DFT results

Task: estimate the r²SCAN+rVV10 result for a free-standing (001) film of 6 cation layers cut from polar orthorhombic (Pca21) HfO2 (polar axis c, with 2 × (F⁻ added on the positive face and O replaced by F on the negative face) per 26 Å² cell, faces named by its polarization as cut) (remark: not checked against measurements; the film left that phase as it relaxed, and what it became depends on the search).
Answer: mean cation Bader charge in cation layer 1 (counted from the polarization's positive face) 2.68 e, mean cation Bader charge in cation layer 2 (counted from the polarization's positive face) 2.65 e, mean cation Bader charge in cation layer 3 (counted from the polarization's positive face) 2.65 e, mean cation Bader charge in cation layer 4 (counted from the polarization's positive face) 2.65 e, mean cation Bader charge in cation layer 5 (counted from the polarization's positive face) 2.65 e and mean cation Bader charge in cation layer 6 (counted from the polarization's positive face) 2.68 e

Q: What does r²SCAN+rVV10 give for a free-standing (111) film of 3 cation layers cut from polar orthorhombic (Pca21) Hf0.5Zr0.5O2 (polar axis c, Hf and Zr in alternate planes, with 1 × (F⁻ added on the positive face and O replaced by F on the negative face) per 45 Å² cell) (remark: not checked against measurements)?
A: The mean cation Bader charge in cation layer 1 (counted from the polarization's positive face) is 2.66 e, the mean cation Bader charge in cation layer 2 (counted from the polarization's positive face) is 2.67 e and the mean cation Bader charge in cation layer 3 (counted from the polarization's positive face) is 2.66 e.